{"formula": "Cr2AlC", "sg": "R3m", "xc": "r²SCAN", "one-dimensional rms displacement of Cr atoms at 0 K [Å]": 0.036, "one-dimensional rms displacement of Al atoms at 0 K [Å]": 0.049, "one-dimensional rms displacement of C atoms at 0 K [Å]": 0.051}
{"formula": "NiGeF6", "sg": "R-3", "xc": "r²SCAN+U", "one-dimensional rms displacement of Ni atoms at 0 K [Å]": 0.040, "one-dimensional rms displacement of Ge atoms at 0 K [Å]": 0.035, "one-dimensional rms displacement of F atoms at 0 K [Å]": 0.060}
{"formula": "SrGaO(BO3)", "sg": "Pccn", "xc": "r²SCAN", "one-dimensional rms displacement of Sr atoms at 0 K [Å]": 0.041, "one-dimensional rms displacement of Ga atoms at 0 K [Å]": 0.039, "one-dimensional rms displacement of B atoms at 0 K [Å]": 0.056, "one-dimensional rms displacement of O atoms at 0 K [Å]": 0.062}
{"formula": "ordered Ga0.75Al0.25P", "sg": "P-43m", "xc": "r²SCAN", "one-dimensional rms displacement of Ga atoms at 0 K [Å]": 0.042, "one-dimensional rms displacement of Al atoms at 0 K [Å]": 0.050, "one-dimensional rms displacement of P atoms at 0 K [Å]": 0.047}